DFT results

Task: estimate the r2SCAN+rVV10 result for P63/mcm Hf5Al3N(10-10) on P21/c Ca3WO6(010).
Answer: minimum atom–atom distance between film and substrate 2.05 Å and interfacial dipole 1.49 eV

Q: What does r2SCAN+rVV10 give for the ZrW2(100)/CaSb2O6(10-12) interface?
A: The minimum atom–atom distance between film and substrate is 1.98 Å and the interfacial dipole is -0.21 eV.